{"compound": "Zr₆TiBi₂", "space_group": "P-62m, hexagonal", "system": "substitutional hafnium impurity at the zirconium site (14-fold site), doped with 16.7% hafnium", "method": "TM", "density of states N(E) averaged over approximately EF ± 0.4 eV [states/eV per atom]": 0.774}
{"compound": "TiRu₃RhAl₃", "space_group": "P4mm, tetragonal", "method": "optB88-vdW", "density of states N(E) averaged over approximately EF ± 0.4 eV [states/eV per atom]": 0.541}